Task: estimate the PET-MAD-S 1.6 (machine-learned potential) result for cubic CaCu5 in F-43m, no. 216.
Answer: volume 14.3 Å^3/atom

Task: estimate the PBE result for rhombohedral TmMn3Pt8Si4 in R3m, no. 160.
Answer: volume 15.5 Å^3/atom

Task: estimate the revPBE result for ScSnSe2I in I-4m2 (+1% uniaxial strain along [001]).
Answer: volume 35.5 Å^3/atom

Task: estimate the PBE result for rhombohedral PbSc2B2O7 in R32, no. 155 (-2% uniaxial strain along [0001]).
Answer: volume 17.0 Å^3/atom